Computed values

B₂NP (space group P4̄m2, no. 115) | HSE03 | calculated minimum direct band gap 1.154 eV
Na₂PbGeCl₆ (space group R3, no. 146) | GW (G0W0@HSE06) | calculated minimum direct band gap 6.077 eV
orthorhombic Cu₂GeSe₃ (space group Imm2, no. 44), +1% biaxial (010) strain at constant perpendicular cell length | HSE12s (remark: doubtful) | calculated minimum direct band gap 0.282 eV [observed: unstrained Cu2GeSe3 (Imm2): band gap = 0.8 eV (thermal gap)]
RbScS2O8 (space group P-3m1) | hybrid DFT (HSE06) | calculated minimum direct band gap 6.259 eV
Li3Ti3Ir3SnSi2 (space group Imm2), +2.25% biaxial strain in the (100) plane, other dimensions held | r²SCAN+D3(BJ)-ATM+SOC | calculated minimum direct band gap 1.242 eV
intermetallic NbMnFeSn (space group F4̄3m, no. 216) | hybrid DFT (HSE06) | calculated minimum direct band gap 1.735 eV | hole conductivity effective mass (directional harmonic mean) 0.538 m0 | arithmetic mean of the Voigt and Reuss shear moduli 141.7 GPa | Young's modulus E in the Hill approximation 351.4 GPa | elastic stiffness coefficient c11 406.8 GPa | elastic stiffness coefficient c12 134.2 GPa
potassium lithium oxide (KLiO) (space group Cmce, no. 64), +1.5% shear, axes [100] and [010] | DFT (r2SCAN) | calculated minimum direct band gap 3.251 eV
AlB₃P₂As₂ (space group P3m1, no. 156), (0001)-plane biaxial strain: +2% | hybrid DFT (HSE06) (remark: doubtful) | calculated minimum direct band gap 0.760 eV
Cd₅SSe₃Te (space group R3m, no. 160), +2.4% [112̄0] uniaxial strain, lateral dimensions fixed | hybrid DFT (HSE06) | calculated minimum direct band gap 0.738 eV | energy relative to the unstrained structure 3.892 meV per atom | uniaxial stress (tension positive) 1.739 GPa
ordered Cd₀.₂Zn₀.₈O (space group R3m, no. 160), (0001)-plane biaxial strain: +1% | hybrid DFT (HSE06) | calculated minimum direct band gap 1.765 eV | energy relative to the unstrained structure 1.715 meV per atom | average in-plane stress (tensile positive) 2.128 GPa
α-HgS, (0001)-plane biaxial strain: +3% | HSE06+D3(BJ) | calculated minimum direct band gap 2.381 eV | energy relative to the unstrained structure 4.570 meV per atom | average in-plane stress (tensile positive) 1.090 GPa [observed: unstrained HgS (P3121): band gap = 2.1 eV (red form)]
Ti₃N₂O₃ (space group Cmcm, no. 63) | HLE16 | calculated minimum direct band gap 1.498 eV
MgCd4S2Se3 (space group R3m), on the lattice of MgZn4S2Se3 | DFT (r2SCAN) | calculated minimum direct band gap 1.489 eV
InGa₂BP₄ (space group R3m, no. 160), in the InGa₂BAs₄ lattice | hybrid DFT (HSE06) | calculated minimum direct band gap 0.663 eV
magnesium niobium sulfide (Mg₂Nb₂S₇) (space group C2/m, no. 12) | MS1 | calculated minimum direct band gap 1.028 eV
cesium zinc bismuth arsenide (CsZn₄BiAs₂) (space group P4/mmm, no. 123), +1% axial strain in the [001] direction | HISS (remark: doubtful) | calculated minimum direct band gap 0.382 eV